When Hf₃Sn₂S₈ [C2/m, no. 12] is calculated with r2SCAN, the effective hole mass for density of states calculations is 0.89 m₀, the VB effective density of states at 300 K is 2.1e+19 per cm³ and the E(VB) − E(VB−1) is 0.90 eV.